Formula	Symmetry	System	Method	Remark	Result
trigonal Ti6Ga2C	P-3m1	(02-21) face	DFT-r2SCAN	-	surface energy 1.9 J/m2
Tm5Ir4Si10	P4/mbm	-	DFT-r2SCAN	4f moments left out	net spin moment 0.0 μ_B/atom
monoclinic Na6Hf2O7	C2/c	-	r2SCAN+rVV10	-	volume 12 Å³/atom
triclinic In5SnSb3Te	P1	(203) face	r2SCAN+rVV10	-	surface energy 0.5 J/m2